## crystalline Ta₃V electrode on amorphous HfSiO₄
r2SCAN with HSE06 band edges results
remark: a learned potential made the glass; doubtful
Schottky barrier Φp: 4.446 eV

## crystalline NbTiC₂ electrode on amorphous Al₂O₃
r2SCAN with HSE06 band edges results
remark: a learned potential made the glass; doubtful
Schottky barrier Φp: 4.306 eV

## crystalline Hf₃NbN₄ electrode on amorphous ZrO₂, interfacial oxygen 4.5 nm⁻²
r2SCAN with HSE06 band edges results
remark: a learned potential made the glass; doubtful
Schottky barrier Φp: 3.669 eV

## crystalline Zr3MoN4 on amorphous Al2O3 with 7 O/nm² between them
r2SCAN with HSE06 band edges results
remark: a learned potential made the glass; doubtful
Schottky barrier Φp: 3.091 eV

## largely disordered Y₃Nb electrode on amorphous Al₂O₃
r2SCAN with HSE06 band edges results
remark: a learned potential made the glass; doubtful
Schottky barrier Φp: 5.031 eV

## amorphous B₀.₉Dy₀.₁O₁.₅/4H-SiC interface
r2SCAN with hybrid band edges results
remark: a learned potential made the glass; 4f levels left out
VBO (barrier for holes from 4H-SiC into B₀.₉Dy₀.₁O₁.₅): 2.999 eV

## amorphous Ga0.7Tb0.3O1.5 on 4H-SiC
r2SCAN with hybrid band edges results
remark: a learned potential made the glass; 4f levels left out
VBO (barrier for holes from 4H-SiC into Ga₀.₇Tb₀.₃O₁.₅): 2.436 eV

## crystalline MoZrN2 on amorphous ZrO2 with 2 O/nm² between them
r2SCAN with HSE06 band edges results
remark: a learned potential made the glass; doubtful
Schottky barrier Φp: 3.741 eV

## crystalline Be electrode on amorphous Al₂O₃, interfacial oxygen 4.5 nm⁻²
r2SCAN with HSE06 band edges results
remark: a learned potential made the glass; doubtful
Schottky barrier Φp: 4.502 eV

## amorphous Ta₀.₇Dy₀.₃O₂.₂/GaN interface
r2SCAN with hybrid band edges results
remark: a learned potential made the glass; 4f levels left out
VBO (barrier for holes from GaN into Ta₀.₇Dy₀.₃O₂.₂): 1.133 eV

## amorphous B₀.₉Hf₀.₁O₁.₅₅/GaN interface
r2SCAN with hybrid band edges results
remark: a learned potential made the glass
VBO (barrier for holes from GaN into B₀.₉Hf₀.₁O₁.₅₅): 1.943 eV

## Pnma NiSi(111) on Pnma PbBr2(001)
r2SCAN+rVV10 with HSE06 band edges results
remark: this method failed a lab check: a barrier's change between two metals on one substrate
Schottky barrier Φp: 2.57 eV